HSE06 run on BaCaSb (No. 129), (100)-oriented surface, 12.3 Å thick finished: density of states within about 0.2 eV of the Fermi level = 0.795 states/eV per atom
r2SCAN run on Ta4FeZn (No. 124), (101)-oriented surface, 5.8 Å thick finished: density of states within about 0.2 eV of the Fermi level = 1.012 states/eV per atom
r2SCAN run on In5Se (Cm), (010) surface, 7.7 Å film (remark: doubtful: the cells may differ in a second way, such as a distortion that only some of them made, so their differences needn't come from the stated change) finished: density of states within about 0.2 eV of the Fermi level = 0.287 states/eV per atom
r2SCAN run on Sc6Ga2N (No. 225), (111)-oriented surface, 15.0 Å thick finished: density of states within about 0.2 eV of the Fermi level = 0.954 states/eV per atom
r2SCAN+SOC run on MgIn8 (No. 139), (001)-oriented surface, 4.9 Å thick finished: density of states within about 0.2 eV of the Fermi level = 0.627 states/eV per atom
PBEsol run on ScNiSn (No. 189) finished: density of states within about 0.2 eV of the Fermi level = 0.351 states/eV per atom
PBEsol run on ZrB12 (No. 225), (001)-oriented surface, 3.7 Å thick finished: density of states within about 0.2 eV of the Fermi level = 0.496 states/eV per atom
r2SCAN+rVV10 run on Ni3Ga2Al (No. 164) finished: density of states within about 0.2 eV of the Fermi level = 0.416 states/eV per atom
HSEsol run on CaRuCoSi2 (No. 119), (100)-oriented surface, 6.0 Å thick finished: density of states within about 0.2 eV of the Fermi level = 0.444 states/eV per atom
PBEsol run on MnFePtNi3 (No. 99) finished: density of states within about 0.2 eV of the Fermi level = 1.287 states/eV per atom, spin polarisation near the Fermi level = -25.61 %, shear modulus (Hill average) = 76.37 GPa, Young's modulus (Hill average) = 201.9 GPa, elastic constant C11 = 311.4 GPa, elastic constant C12 = 65.36 GPa
TASK run on Mo2Rh2Pt5 (C2/m) finished: density of states within about 0.2 eV of the Fermi level = 0.789 states/eV per atom
HSE12s run on Pt5PdCu6 (No. 10), (001)-oriented surface, 13.0 Å thick finished: density of states within about 0.2 eV of the Fermi level = 0.348 states/eV per atom
r2SCAN run on BaFeN3 (No. 12), (010)-oriented surface, 4.4 Å thick finished: density of states within about 0.2 eV of the Fermi level = 0.289 states/eV per atom, spin polarisation near the Fermi level = 68.55 %, largest spin moment on one atom = 1.294 μB
PBEsol+SOC run on VMnRuCo (No. 216), (110)-oriented surface, 4.1 Å thick (remark: doubtful) finished: density of states within about 0.2 eV of the Fermi level = 1.356 states/eV per atom, largest spin moment on one atom = 3.613 μB, largest orbital moment on one atom, in size = 0.051 μB
BEEF-vdW run on Nb6Ni7, slab cut parallel to the (10-11) plane, thickness ≈ 8 Å finished: density of states within about 0.2 eV of the Fermi level = 1.173 states/eV per atom
HISS run on V3Cu (No. 65), (100)-oriented surface, 9.2 Å thick finished: density of states within about 0.2 eV of the Fermi level = 0.479 states/eV per atom